First-principles data

## a-Ga2O3, O atom (neighbours Ga at 1.85 Å (which has 5 O), Ga at 1.94 Å (5 O), Ga at 2.00 Å (5 O)), defect-free, quenched sample 3, 1 eV broadening, energy scale calibrated to ZnO's measured peak
r²SCAN with a full core hole results
remark: such values missed their lab check; a learned potential made the glass
oxygen K-edge XAS onset (0.25 Mb cross-section threshold): 532.83 eV
centroid energy of the O K-edge absorption spectrum between 528 and 548 eV: 538.77 eV
energy of the sole O K-edge XANES peak: 534.6 eV